DFT results

propan-2-ol on the clean palladium (111) surface, intact molecule, surface coverage 0.95 nm^-2 | vdW-DF2 (remark: the same calculation in r2SCAN+rVV10 missed its lab check) | Ead (negative values indicate attraction to the surface) -0.59 eV
Cl adatom on Si-precovered (8.9 per nm²), Si-terminated Mo3Si(110), A = 1.35 nm² | rev-vdW-DF2 (remark: this method missed its lab check on clean surfaces) | adsorption energy, with more negative values meaning stronger binding -3.52 eV | change in adsorption energy relative to the clean surface (positive = weaker binding) -0.18 eV
HCl adsorbed on the (10-11) facet of Ni2Al3 with Al as the terminating layer | rev-vdW-DF2 (remark: this method missed its lab check; some starts fell apart, so it may be short-lived) | adsorption energy, with more negative values meaning stronger binding -0.28 eV
Mo(CO)6 adsorbed on GaN(0001), with OH on three in four of the top Ga atoms and H2O on the rest, coverage 0.95 per nm², intact | HSE06-D3//r2SCAN+rVV10 (remark: not checked against measurements; the slab has an unscreened polarization field; the surface is metastable, as it has a lower form) | Ead (negative values indicate attraction to the surface) -0.45 eV
OH adsorbed on Si(111), with one OH on each top Si atom, coverage 0.87 per nm², intact | r2SCAN+rVV10 (remark: not checked against measurements; an idealized termination; a bond of the surface opens) | Ead (negative values indicate attraction to the surface) -2.72 eV
H2 on Si-terminated tetragonal WSi2(112) with 9.6 preadsorbed Cl atoms per nm², A = 1.24 nm² | r2SCAN+rVV10//rev-vdW-DF2 (remark: the same calculation in rev-vdW-DF2 missed its lab check on clean surfaces; a stray imaginary mode, so a lower structure may lie near; the surface itself rearranges; the layer rearranges into a lower form than its reference; the search may have missed a lower arrangement of the layer; may include a further rebuilding of the surface) | adsorption energy, with more negative values meaning stronger binding -0.03 eV | change in adsorption energy relative to the clean surface (positive = weaker binding) 0.02 eV
C2H5-precovered Ru(0001) (4.9 C2H5 per nm²) with adsorbed (CH3)2NNH2, A = 1.02 nm² | r2SCAN+rVV10//rev-vdW-DF2 (remark: the same calculation in rev-vdW-DF2 missed its lab check on clean surfaces; the layer has a lower arrangement that the search missed; the search may have missed a lower arrangement of the layer) | adsorption energy, with more negative values meaning stronger binding -1.09 eV | change in adsorption energy relative to the clean surface (positive = weaker binding) 0.97 eV
Ti(CH3)Cl3 on Al3Ti(110) with Al termination and an Cl precoverage of 10.0 per nm², A = 1.4 nm² | optB88-vdW//rev-vdW-DF2 (remark: the same calculation in rev-vdW-DF2 missed its lab check on clean surfaces; the surface itself rearranges; an adsorbed state may be short-lived; the layer has a lower arrangement that the search missed; may include a further rebuilding of the surface) | adsorption energy, with more negative values meaning stronger binding -0.59 eV
CO2 on O/Ir(211) at an O precoverage of 5.5 atoms/nm², A = 1.09 nm² | rev-vdW-DF2 (remark: this method missed its lab check on clean surfaces) | adsorption energy, with more negative values meaning stronger binding -0.25 eV
adsorbed cyclic CH(SiI3)CHCHCHCH on the CoSi2(110) surface exposing both Co and Si | RPBE//rev-vdW-DF2 (remark: the same calculation in rev-vdW-DF2 missed its lab check) | adsorption energy, with more negative values meaning stronger binding 0.07 eV | formation energy with HI(g), SiH4(g), CH4(g) and H2(g) as reference species 4.94 eV
Rh(CH2CHCH2)(CO)2 adsorbed on Si-terminated MnP-type RhSi(011) (axes b < a < c) precovered with 12.6 H per nm², A = 1.58 nm² | optB88-vdW//rev-vdW-DF2 (remark: the same calculation in rev-vdW-DF2 missed its lab check on clean surfaces; the layer rearranges into a higher form than its reference, and a lower one may exist) | adsorption energy, with more negative values meaning stronger binding -1.49 eV | change in adsorption energy relative to the clean surface (positive = weaker binding) 1.24 eV
tBuOH adsorbed on bare monoclinic ZrO2(-111), coverage 0.75 per nm², intact | r2SCAN+rVV10 (remark: at best metastable, as a reacted form is lower in r2SCAN+rVV10) | Ead (negative values indicate attraction to the surface) -1.59 eV
Si(OEt)4 adsorbed on Si0.5Ge0.5(100), with OH on each dimer's Si and H on its Ge, on alternate sides of the row, intact molecule, surface coverage 0.82 nm^-2 | rev-vdW-DF2//r2SCAN+rVV10 (remark: not checked against measurements; one random arrangement of the alloy) | Ead (negative values indicate attraction to the surface) -0.96 eV
HI adsorbed on Ni/Si-terminated NiSi(111) precovered with 6.0 I per nm², 1.16 nm² cell | optB88-vdW//rev-vdW-DF2 (remark: the same calculation in rev-vdW-DF2 missed its lab check on clean surfaces; an adsorbed state may be short-lived) | adsorption energy, with more negative values meaning stronger binding -0.34 eV | change in adsorption energy relative to the clean surface (positive = weaker binding) 0.08 eV
MeOH adsorbed on Ge(111), with one Cl on each top Ge atom, intact molecule, surface coverage 0.80 nm^-2 | rev-vdW-DF2//r2SCAN+rVV10 (remark: not checked against measurements) | Ead (negative values indicate attraction to the surface) -0.18 eV
atomic I adsorbed on Si-terminated tetragonal MoSi2(112) precovered with 3.6 (Cp) per nm², 1.65 nm² cell | rev-vdW-DF2 (remark: this method missed its lab check on clean surfaces; the search may have missed a lower arrangement of the layer) | adsorption energy, with more negative values meaning stronger binding -2.11 eV
H2 adsorbed on Ru/Si-terminated CsCl-type RuSi(110) precovered with 6.2 P per nm², A = 0.97 nm² | RPBE//rev-vdW-DF2 (remark: the same calculation in rev-vdW-DF2 missed its lab check on clean surfaces) | adsorption energy, with more negative values meaning stronger binding 0.04 eV
CH3F adsorbed on Si-terminated HfSi(210) (axes b < c < a) | rev-vdW-DF2 (remark: this method missed its lab check) | adsorption energy, with more negative values meaning stronger binding -0.61 eV | ΔE_form with CH4, HF and H2 gases as the energy reference 0.50 eV
NO on the unhydroxylated, clean rutile SnO2(110) slab, intact molecule, surface coverage 0.78 nm^-2 | RPBE-D3//r2SCAN+rVV10 (remark: not checked against measurements; a self-trapped state could be lower; the gap nearly closes, so it's sensitive to the cell and method; depends on the slab's thickness) | Ead (negative values indicate attraction to the surface) -0.73 eV
CH4 adsorbed on GaAs(110), with one OH on each top Ga and one H on each top As, coverage 0.74 per nm², intact | ωB97M-V//r2SCAN+rVV10 (remark: not checked against measurements; the surface is metastable, as it has a lower form) | Ead (negative values indicate attraction to the surface) -0.16 eV
HCl on Cl/Mo(321) at an Cl precoverage of 7.2 atoms/nm², A = 1.11 nm² | RPBE//rev-vdW-DF2 (remark: the same calculation in rev-vdW-DF2 missed its lab check on clean surfaces) | adsorption energy, with more negative values meaning stronger binding 0.12 eV
B2H6 on the (0001) surface of θ-TaN with a full NH layer in the positions of the next N, intact molecule, surface coverage 1.12 nm^-2 | vdW-DF2 (remark: not checked against measurements; an idealized termination) | Ead (negative values indicate attraction to the surface) -0.28 eV
SiMe3(NMe2) adsorbed on α-cristobalite SiO2(101) with 4.9 Si-H per nm², intact molecule, surface coverage 0.61 nm^-2 | rev-vdW-DF2//r2SCAN+rVV10 (remark: not checked against measurements) | Ead (negative values indicate attraction to the surface) -0.39 eV
W(CO)6 adsorbed on amorphous HfO2 with 6.7 F per nm², intact molecule, surface coverage 0.84 nm^-2 | rev-vdW-DF2//r2SCAN+rVV10 (remark: not checked against measurements; one small patch, and a learned potential made the glass; the surface is metastable, as it has a lower form) | Ead (negative values indicate attraction to the surface) -0.72 eV
acetylacetone (enol) adsorbed on TiN(111), with a full layer of F in the places of the next N, coverage 1.08 per nm², intact | vdW-DF2 (remark: not checked against measurements; an idealized termination) | Ead (negative values indicate attraction to the surface) -0.51 eV
CH2CCH2 on Ni-terminated δ-Ni2Si(100) (b < a < c setting) with 7.6 Si nm⁻² preadsorbed, A = 1.05 nm² | r2SCAN+rVV10//rev-vdW-DF2 (remark: the same calculation in rev-vdW-DF2 missed its lab check on clean surfaces) | adsorption energy, with more negative values meaning stronger binding -2.27 eV | change in adsorption energy relative to the clean surface (positive = weaker binding) -0.30 eV
SiH3CH3 adsorbed on Si-terminated IrSi(011) (axes b < a < c) precovered with 8.9 CH3 per nm², 1.57 nm² cell | r2SCAN+rVV10//rev-vdW-DF2 (remark: the same calculation in rev-vdW-DF2 missed its lab check on clean surfaces; the layer rearranges into a lower form than its reference) | adsorption energy, with more negative values meaning stronger binding -0.27 eV
Al(C2H5)3 on Al3Ta(110) with Al termination and an Br precoverage of 5.7 per nm², A = 1.4 nm² | r2SCAN+rVV10//rev-vdW-DF2 (remark: the same calculation in rev-vdW-DF2 missed its lab check on clean surfaces; an adsorbed state may be short-lived) | adsorption energy, with more negative values meaning stronger binding -1.41 eV
CH3 adsorbed on Rh(211) precovered with 1.7 hfac per nm², 1.78 nm² cell, hfac: hexafluoroacetylacetonate | r2SCAN+rVV10//rev-vdW-DF2 (remark: the same calculation in rev-vdW-DF2 missed its lab check on clean surfaces; the layer has a lower arrangement that the search missed; the search may have missed a lower arrangement of the layer; the slab's lower magnetic state isn't used) | adsorption energy, with more negative values meaning stronger binding -2.44 eV
CF2 on clean InAs(110), intact molecule, surface coverage 0.64 nm^-2 | ωB97M-V//r2SCAN+rVV10 (remark: the same calculation in r2SCAN+rVV10 missed its lab check; a bond of the surface opens) | Ead (negative values indicate attraction to the surface) -0.92 eV
SiH2I2 on clean β-Si3N4(0001), intact molecule, surface coverage 0.67 nm^-2 | r2SCAN+rVV10 (remark: not checked against measurements; the surface is metastable, as it has a lower form; at best metastable, as a reacted form is lower in r2SCAN+rVV10) | Ead (negative values indicate attraction to the surface) -1.47 eV
Ti(C6H6)2 on Si-terminated C54 TiSi2(111) with 17.6 preadsorbed Ti atoms per nm², A = 1.82 nm² | RPBE//rev-vdW-DF2 (remark: the same calculation in rev-vdW-DF2 missed its lab check on clean surfaces; it may split as it lands) | adsorption energy, with more negative values meaning stronger binding -0.93 eV | change in adsorption energy relative to the clean surface (positive = weaker binding) -1.17 eV